DFT results

Compound & Space group & System & Method & Remark & Defect formation enthalpy ΔHf [eV] \\
\hline
ordered Ge0.25Si0.75 & R3m, rhombohedral & neutral Si vacancy (next to 1 Ge and 3 Si), 28-atom cell, Ge-rich & GGA-PBEsol & - & 3.52 \\
schafarzikite-type ZnSb2O4 & - & neutral interstitial Li atom, 28-atom cell, from the pure elements & revPBE & doubtful: it includes the strain energy of another functional's geometry & 0.05 \\
ordered W0.5Mo0.5S1.5Te0.5 & P3m1, trigonal & neutral W on the Mo site (site 2 of 2), 48-atom cell, from the pure elements & LAK & doubtful: it includes the strain energy of another functional's geometry & 0.23 \\
ordered Hf0.75Zr0.25S1.25Se0.75 & Pm, monoclinic & neutral S vacancy (site 4 of 5), 24-atom cell, from the pure elements & MACE-MPA-0+D3(BJ) (machine-learned potential) & - & 3.78 \\